Calculated properties

We ran LAK on r2SCAN geometries on a Ga atom (with a share of the trapped electrons; neighbours O at 1.84, 1.94 and 2.00 Å; nearest metal Ga at 2.46 Å; 1.52 Å from the defect) at an O vacancy (charge 0; the missing O was bonded to 3 Ga; nearest metals Ga at 1.5 Å, Ga at 1.6 Å, Ga at 2.1 Å, Ga at 3.6 Å and Ga at 3.7 Å) in amorphous GaZnO_x (Ga/Zn = 5/1) (remark: such values missed their lab check; a learned potential made the glass) and found that its quadrupole coupling C_Q of ⁷¹Ga is -38.1 MHz and its field-gradient asymmetry η is 0.48.
When a Ga atom (bonded to 5 O at 1.91 to 2.03 Å) in amorphous InGaO_x (In/Ga = 2/1) (sample 4, generated by quenching, no defect introduced) is calculated with HSE06 on r2SCAN geometries (remark: such values missed their lab check; a learned potential made the glass), the quadrupole coupling C_Q of ⁷¹Ga is 13.3 MHz.
When a Ga atom (bonded to 4 O; 3.45 Å from the defect) at an O vacancy holding two H (charge +2; as one H on metal and a hydroxyl; the missing O was bonded to 3 Ga; nearest metals Ga at 1.7 Å, Ga at 2.1 Å, Ga at 2.9 Å, Ga at 3.3 Å and Ga at 3.4 Å) in a-Ga2O3 is calculated with LAK on r2SCAN geometries (remark: such values missed their lab check; a learned potential made the glass; the sign means little, as η is near 1), the quadrupole coupling C_Q of ⁷¹Ga is -19.5 MHz.
When a Ga atom (with a share of the trapped electrons; neighbours O at 1.89, 1.95 and 1.95 Å; nearest metal In at 2.66 Å; 1.56 Å from the defect) at an O vacancy holding one H (charge -1; as H on metal; the missing O was bonded to 1 In, 1 Ga and 1 Zn; nearest metals Ga at 1.6 Å, In at 1.9 Å, Zn at 1.9 Å, Ga at 3.2 Å and In at 3.5 Å) in a-InGaZnO4 cooled at a rate of 3 × 10¹² K/s is calculated with HSE06 on r2SCAN geometries (remark: such values missed their lab check; a learned potential made the glass; metals trap two of the electrons, and in HSE06 such forms are almost never as stable as charge +1; includes a lasting rearrangement of the glass), the quadrupole coupling C_Q of ⁷¹Ga is 34.8 MHz and the field-gradient asymmetry η is 0.11.
When a Ga atom (bonded to 4 O; 2.85 Å from the defect) at interstitial H (charge +1; as a hydroxyl; nearest metals Zn at 2.4 Å, In at 2.5 Å, Zn at 2.5 Å, Ga at 2.6 Å and Zn at 2.7 Å) in In-Ga-Zn oxide (amorphous, 3:2:1 metal atomic ratio) is calculated with r2SCAN (remark: such values missed their lab check; a learned potential made the glass), the quadrupole coupling C_Q of ⁷¹Ga is 10.8 MHz and the field-gradient asymmetry η is 0.80.
We ran HSE06 on r2SCAN geometries on a Ga atom (bonded to 4 O; 3.40 Å from the defect) at an O vacancy holding one H (charge -1; as H on metal; the missing O was bonded to 2 Ga and 2 Zn; nearest metals Zn at 1.8 Å, Zn at 2.2 Å, Ga at 2.7 Å, Ga at 3.1 Å and Ga at 3.4 Å) in In-Ga-Zn oxide (amorphous, 1:3:6 metal atomic ratio) (remark: such values missed their lab check; a learned potential made the glass; it may ionize in a larger cell; metals trap two of the electrons, and in HSE06 such forms are almost never as stable as charge +1) and found that its quadrupole coupling C_Q of ⁷¹Ga is -21.8 MHz.
When a Ga atom (bonded to 5 O; to 4 O without the defect; 3.18 Å from the defect) at an O vacancy (charge +2; the missing O was bonded to 3 Ga; nearest metals Ga at 2.4 Å, Ga at 2.8 Å, Ga at 2.9 Å, Ga at 3.2 Å and Ga at 3.3 Å) in In-Ga-Zn oxide (amorphous, 1:4:1 metal atomic ratio) is calculated with HSE06 on r2SCAN geometries (remark: such values missed their lab check; a learned potential made the glass; includes a lasting rearrangement of the glass), the quadrupole coupling C_Q of ⁷¹Ga is 17.4 MHz.
We ran r2SCAN on a Ga atom (bonded to 5 O at 1.88 to 2.09 Å) in In-Ga-Zn oxide (amorphous, 1:3:2 metal atomic ratio) (sample 6, generated by quenching, no defect introduced) (remark: such values missed their lab check; a learned potential made the glass) and found that its quadrupole coupling C_Q of ⁷¹Ga is -13.7 MHz and its field-gradient asymmetry η is 0.43.
When a Ga atom (bonded to 4 O at 1.83 to 1.88 Å) in amorphous GaZnO_x (Ga/Zn = 2/1) (sample 6, generated by quenching, no defect introduced) is calculated with r2SCAN (remark: such values missed their lab check; a learned potential made the glass), the quadrupole coupling C_Q of ⁷¹Ga is -21.1 MHz and the field-gradient asymmetry η is 0.65.
When a Ga atom (bonded to 4 O; 2.57 Å from the defect) at interstitial H (charge -1; as a hydroxyl; nearest metals Ga at 2.6 Å, Ga at 2.7 Å, In at 2.7 Å, In at 2.8 Å and In at 3.2 Å) in In-Ga-Zn oxide (amorphous, 3:1:1 metal atomic ratio) is calculated with HSE06 on r2SCAN geometries (remark: such values missed their lab check; a learned potential made the glass; metals trap two of the electrons, and in HSE06 such forms are almost never as stable as charge +1), the quadrupole coupling C_Q of ⁷¹Ga is -16.0 MHz.
We ran LAK on r2SCAN geometries on a Ga atom (neighbours O at 1.84, 1.86, 1.87 and 1.94 Å; H at 1.89 Å; nearest metal In at 3.02 Å; 1.89 Å from the defect) at interstitial H (charge -1; as H on metal; nearest metals Ga at 1.9 Å, Ga at 2.0 Å, In at 2.0 Å, Zn at 2.6 Å and In at 3.3 Å) in In-Ga-Zn oxide (amorphous, 2:3:1 metal atomic ratio) (remark: such values missed their lab check; a learned potential made the glass; usually not the lowest form at this charge) and found that its quadrupole coupling C_Q of ⁷¹Ga is 10.9 MHz and its field-gradient asymmetry η is 0.56.
When a Ga atom (bonded to 4 O; 3.33 Å from the defect) at an O vacancy (charge +2; the missing O was bonded to 1 Ga and 2 Zn; nearest metals Zn at 1.7 Å, Ga at 2.6 Å, Zn at 3.1 Å, Zn at 3.2 Å and Ga at 3.3 Å) in amorphous Ga-Zn oxide (Ga:Zn = 1:2) is calculated with r2SCAN (remark: such values missed their lab check; a learned potential made the glass), the quadrupole coupling C_Q of ⁷¹Ga is 18.3 MHz and the field-gradient asymmetry η is 0.61.
We ran LAK on r2SCAN geometries on a Ga atom (bonded to 5 O; 3.87 Å from the defect) at interstitial H (charge -1; as a hydroxyl; nearest metals Ga at 2.6 Å, Ga at 2.6 Å, Ga at 2.7 Å, Ga at 2.8 Å and Ga at 3.0 Å) in amorphous InGaO_x (In/Ga = 1/5) (remark: such values missed their lab check; a learned potential made the glass; metals trap two of the electrons, and in HSE06 such forms are almost never as stable as charge +1; includes a lasting rearrangement of the glass) and found that its quadrupole coupling C_Q of ⁷¹Ga is 28.9 MHz.
When a Ga atom (neighbours O at 1.86, 1.87 and 1.90 Å; H at 1.56 Å; nearest metal Ga at 2.99 Å; 1.56 Å from the defect) at interstitial H (charge -1; as H on metal; nearest metals Ga at 1.6 Å, Zn at 2.2 Å, Zn at 2.6 Å, Ga at 3.1 Å and Ga at 3.2 Å) in In-Ga-Zn oxide (amorphous, 1:2:1 metal atomic ratio) is calculated with LAK on r2SCAN geometries (remark: such values missed their lab check; a learned potential made the glass; usually not the lowest form at this charge; includes a lasting rearrangement of the glass), the quadrupole coupling C_Q of ⁷¹Ga is -20.0 MHz and the field-gradient asymmetry η is 0.67.
We ran LAK on r2SCAN geometries on a Ga atom (bonded to 4 O; 2.71 Å from the defect) at an O vacancy holding one H (charge -1; as H on metal; the missing O was bonded to 3 In and 1 Ga; nearest metals In at 1.6 Å, Ga at 1.7 Å, In at 2.4 Å, In at 2.4 Å and Ga at 3.6 Å) in amorphous InGaO_x (In/Ga = 1/1) (remark: such values missed their lab check; a learned potential made the glass; metals trap two of the electrons, and in HSE06 such forms are almost never as stable as charge +1) and found that its quadrupole coupling C_Q of ⁷¹Ga is 16.7 MHz.
When a Ga atom (bonded to 5 O; 2.91 Å from the defect) at an O vacancy (charge 0; the missing O was bonded to 2 In and 1 Zn; nearest metals Zn at 1.3 Å, In at 2.1 Å, In at 2.2 Å, Ga at 2.9 Å and Ga at 3.0 Å) in In-Ga-Zn oxide (amorphous, 2:1:3 metal atomic ratio) is calculated with LAK on r2SCAN geometries (remark: such values missed their lab check; a learned potential made the glass), the quadrupole coupling C_Q of ⁷¹Ga is 9.5 MHz.
When a Ga atom (bonded to 4 O; 3.24 Å from the defect) at interstitial H (charge -1; as a hydroxyl; nearest metals Zn at 2.4 Å, Zn at 2.4 Å, Zn at 2.5 Å, Zn at 2.8 Å and In at 2.9 Å) in In-Ga-Zn oxide (amorphous, 1:1:2 metal atomic ratio) is calculated with HSE06 on r2SCAN geometries (remark: such values missed their lab check; a learned potential made the glass; it may ionize in a larger cell; metals trap two of the electrons, and in HSE06 such forms are almost never as stable as charge +1; includes a lasting rearrangement of the glass), the quadrupole coupling C_Q of ⁷¹Ga is 9.6 MHz.
We ran r2SCAN on a Ga atom (bonded to 4 O; to 5 O without the defect; 2.32 Å from the defect) at an O vacancy (charge +2; the missing O was bonded to 2 In and 2 Ga; nearest metals Ga at 2.3 Å, In at 2.4 Å, Ga at 2.4 Å, In at 2.4 Å and Ga at 3.3 Å) in amorphous InGaO_x (In/Ga = 1/2) (remark: such values missed their lab check; a learned potential made the glass) and found that its quadrupole coupling C_Q of ⁷¹Ga is -11.7 MHz and its field-gradient asymmetry η is 0.53.
When a Ga atom (bonded to 4 O; 2.72 Å from the defect) at interstitial H (charge -1; as a hydroxyl; nearest metals Ga at 2.7 Å, Zn at 2.7 Å, In at 2.8 Å, In at 3.0 Å and In at 3.2 Å) in In-Ga-Zn oxide (amorphous, 10:1:1 metal atomic ratio) is calculated with HSE06 on r2SCAN geometries (remark: such values missed their lab check; a learned potential made the glass; it may ionize in a larger cell; metals trap two of the electrons, and in HSE06 such forms are almost never as stable as charge +1; includes a lasting rearrangement of the glass), the quadrupole coupling C_Q of ⁷¹Ga is -12.3 MHz.
We ran r2SCAN on a Ga atom (bonded to 4 O at 1.84 to 1.92 Å) in amorphous GaZnO_x (Ga/Zn = 1/1) (sample 4, generated by quenching, no defect introduced) (remark: such values missed their lab check; a learned potential made the glass) and found that its quadrupole coupling C_Q of ⁷¹Ga is 15.0 MHz and its field-gradient asymmetry η is 0.74.
We ran r2SCAN on a Ga atom (bonded to 4 O; 2.88 Å from the defect) at an O vacancy holding two H (charge +2; as one H on metal and a hydroxyl; the missing O was bonded to 2 Ga and 1 Zn; nearest metals Ga at 1.7 Å, Zn at 2.0 Å, Ga at 2.9 Å, Zn at 3.0 Å and Ga at 3.3 Å) in amorphous GaZnO_x (Ga/Zn = 1/5) (remark: such values missed their lab check; a learned potential made the glass) and found that its quadrupole coupling C_Q of ⁷¹Ga is -16.1 MHz and its field-gradient asymmetry η is 0.05.